| formula | space group | theory | lowest optical phonon at the zone centre (negative if imaginary) [cm⁻¹] |
|---|---|---|---|
| BaRuIrGe2 | I-4m2 | PBEsol | 100.6 |
| AgCu2Al2 | P4/mbm | PBEsol | 29.64 |
| HfCuZn | P-62m | PET-OMAD-S (machine-learned potential) | 97.81 |
| Ga6P5Sb | Cm | PBEsol | 59.27 |
| CuZn8 | I4/mmm | PET-MAD-S 1.6 (machine-learned potential) | 91.80 |
| SrCaNb2O6 | I-42m | PBEsol | -94.50 |
| Y2Zn6Ge3 | P-62m | PBEsol | 68.83 |
| BaAuSbTe3 | P21/m | PBEsol | 26.97 |
| CuZn2P2O8 | P-1 | PBEsol | 104.3 |
| Mg2YAu2 | I4/mmm | PBEsol | 66.45 |
| Ag2AlBSe4 | I-4 | PBEsol | 21.48 |
| Ta4Nb3 | R-3m | PBEsol | 79.93 |